Crystal & Case & Method & Remark & Result \\
\hline
clean (0001) surface of ruthenium & Ru atom (in O3Ru; bonded to 3 O, and to 2 Ru of the surface) of the adsorbed product of the step RuO4 → RuO3* + O*, coverage 0.99 per nm² & r2SCAN on r2SCAN+rVV10 geometries & the product may have lower forms & Bader charge of Ru (ground state) 1.23 e; Bader charge of Ru (with the core hole, counting its charge) 0.83 e; adsorbate's gain of Bader electrons with the core hole (which overstates the charge transfer) 1.14 \\
bare RuAl(110) & surface Ru atom (bonded to H, 6 Al and 4 Ru; level with the adsorbate-free surface's top heavy atom; one of 2 alike) beside reacted Pt(MeCp)Me3 (split into C8H12Pt (on Al and Ru), CH3 (on Al and Ru) and H (on Ru)), coverage 1.00 per nm² & r2SCAN on r2SCAN+rVV10 geometries & other products may be lower & Bader charge of Ru (ground state) -1.64 e; Bader charge of Ru (with the core hole, counting its charge) -1.51 e; range of the initial-state Ru 3d5/2 shifts over the like atoms (highest less lowest) 0.07 eV \\